Calculated properties

With PBEsol, we obtain for SiO2 (space group P2_1) (remark: doubtful) a direction-averaged hole mass m_h (harmonic mean) of 2.357 mₑ.